Simulation summary

Y$_{2}$Ir$_{3}$CuAl$_{4}$ (space group P$\bar{4}$m2, No. 115) was studied in r²SCAN, where its electron occupation of the 3p subshell per aluminum atom equals 2.2 and its DOS-weighted average of E − E$_{F}$ over occupied Al 3p states equals -3.55 eV.